Simulation summary

* fcc cobalt, neutral nitrogen interstitial, supercell size: 27 atoms, reference: pure elements: MACE-MPA-0 (machine-learned potential) ΔE_f 0.73 eV
* ordered Sc0.5Al0.5N (P3m1), neutral scandium-site vacancy, supercell size: 36 atoms, reference: pure elements: BLYP (remark: doubtful: it includes the strain energy of another functional's geometry) ΔE_f 9.32 eV
* Ir4ZnAlB4 (C2/m), neutral boron-site vacancy (site 1 of 2), supercell size: 30 atoms, reference: pure elements: PBEsol ΔE_f 1.38 eV
* ZnS (zinc sulfide) (Cm), neutral interstitial sulfur, Zn-rich case, periodic cell with 30 atoms: r2SCAN ΔE_f 4.47 eV